amorphous In-Ga oxide (In:Ga = 1:1), O atom (neighbours Ga at 1.83 Å (which has 4 O), Ga at 1.86 Å (5 O), In at 2.16 Å (6 O)), defect-free, quenched sample 6
functional: r2SCAN meta-GGA
remark: not checked against measurements; a learned potential made the glass
initial-state O 1s core-level binding energy shift relative to the O average in the defect-free film: 0.21 eV

Ga2O3 in the amorphous phase, Ga atom (bonded to 4 O; to 5 O without the defect; 3.28 Å from the defect) at an O vacancy holding two H (charge +2; as one H on metal and a hydroxyl; the missing O was bonded to 3 Ga; nearest metals Ga at 1.8 Å, Ga at 1.8 Å, Ga at 2.3 Å, Ga at 2.9 Å and Ga at 3.3 Å)
functional: HSE06 on r2SCAN geometries
remark: such values missed their lab check; a learned potential made the glass
NQCC C_Q for Ga-71: -22.1 MHz